Task: estimate the HSE06 hybrid DFT result for Hf2ZrGeO8 (Cm, monoclinic).
Answer: calculated minimum direct energy gap 4.419 eV

Q: What does DFT (PBE) give for LiGaIr4O8 (lithium gallium iridium oxide) (F-43m, cubic)?
A: The enthalpy of formation is -0.74 eV atom⁻¹.

Task: estimate the r2SCAN+rVV10 result for Al3N2P (Amm2, orthorhombic).
Answer: electron band mass 0.25 m_0

Task: estimate the DFT (PBEsol) result for AuGd (Pm-3m) (remark: doubtful).
Answer: average DOS within approximately ±0.2 eV of the Fermi level 0.809 states/eV per atom and spin polarization near the Fermi level -11.22 %

Q: What does DFT (PBEsol) give for hexagonal close-packed La (+1.6% biaxial strain in the (0001) plane, other dimensions held)?
A: The average DOS within approximately ±0.2 eV of the Fermi level is 1.868 states/eV per atom, the E(ε) − E(0) is 3.297 meV/atom and the average in-plane stress (tensile positive) is 0.901 GPa.

Q: What does DFT (PBEsol) give for Pd3Cd3Sb2 (palladium cadmium antimonide) (Pm, monoclinic) (+3% biaxial strain in the (010) plane)?
A: The electronic DOS g(E_F) is 0.425 states/eV per atom, the E(ε) − E(0) is 5.814 meV/atom and the average in-plane stress (tensile positive) is 1.471 GPa.

Q: What does PET-MAD-S 1.6 (machine-learned potential) give for VMoC2 (vanadium molybdenum carbide) (P4/mmm, tetragonal)?
A: The polycrystalline shear modulus in the Voigt-Reuss-Hill approximation is 141.0 GPa, the VRH Young's modulus is 360.8 GPa, the c11 is 440.7 GPa, the c12 is 262.8 GPa, the c13 is 119.7 GPa and the c33 is 566.7 GPa.

Task: estimate the r2SCAN meta-GGA result for Sr2HfSnO6 (I4/m) (on the lattice of Sr2TiSnO6).
Answer: average nearest-neighbor distance ⟨d_NN⟩ 2.122 Å and mean distance d_avg of the 6 nearest atoms from the Hf site 2.025 Å